Computed values

HSE06 predicts that Ti on Zr's site next to a vacancy of O in monoclinic ZrO2 [P21/c] (charge -1, spin 1/2, on the O site with 3 Zr at a mean 2.09 Å, about C1 symmetry, nucleus: Zr with 6 O at 2.04 to 2.29 Å, 3.36 Å from the atom with the most spin) (remark: hardly checked against measurements for such a metal; the isotropic part is numerically unsure by about 3 MHz; the isotropic part lacks core polarization) has a principal ⁹¹Zr hyperfine value (smallest in size) of 11.5 MHz, a principal ⁹¹Zr hyperfine value (middle in size) of 16.2 MHz and a principal ⁹¹Zr hyperfine value (largest in size) of 20.6 MHz.
HSE06 predicts that a Zr-for-Ga substitution adjacent to a Li-for-Ga substitution (ZrGa–LiGa) in monoclinic gallium(III) oxide (charge +1, spin 1, on the Ga site with 4 O at a mean 1.84 Å and the Ga site with 6 O at a mean 2.00 Å, about C1 symmetry, nucleus: Zr with 6 O at 2.03 to 2.17 Å, part of the defect, 4.85 Å from the atom with the most spin) (remark: the isotropic part is numerically unsure by about 3 MHz; the isotropic part lacks core polarization) has a principal ⁹¹Zr hyperfine value (smallest in size) of 0.04 MHz, a principal ⁹¹Zr hyperfine value (middle in size) of 0.06 MHz and a principal ⁹¹Zr hyperfine value (largest in size) of -0.09 MHz.